Ag_Se point defect in suspended monolayer 2H-WSe₂ by HSE06 -> charge state with the lowest formation energy at midgap EF 0.00 e, highest accessible stable charge state q 1 e, lowest stable charge state -1 e
Se adsorbed on free-standing single-layer 2H-MoS₂ by dielectric-dependent range-separated hybrid r²SCAN (remark: a charge is only barely stable) -> charge state with the lowest formation energy at midgap EF 0.00 e, highest accessible stable charge state q 1 e, lowest stable charge state 0.00 e